Simulation summary

zircon (ZrSiO₄), P_Si-V_Zr, charge -3, atom: P with 4 O at 1.50 to 1.58 Å, part of the defect; DFT-r2SCAN; net Bader charge on P in the ground state 3.76 e